Q: What does r²SCAN give for Nb at the Zr position in m-ZrO2 (charge +1, atom: Zr with 7 O at 2.05 to 2.24 Å, 3.9 Å from the defect)?
A: The Zr Bader charge q (ground state) is 2.67 e and the change in Zr Bader charge relative to the perfect crystal is 0.01 e.